DFT results

We ran SevenNet-l3i5 (machine-learned potential) on Co2Ni3Si10 [No. 71] and found that its bulk modulus is 175 GPa.
When ZnSiN2 [No. 160] is calculated with r2SCAN meta-GGA, the hole mass (harmonic mean over directions) is 0.687 m_e.